DFT results

The (001) surface of Ga2SnTe [I-42d] (ending in half a plane of Ga over SnTe) was studied in r2SCAN+rVV10, where its depth of empty surface states below the conduction band minimum equals 0.13 eV and its mean of the two principal surface stresses (tension positive) equals 0.4 N/m.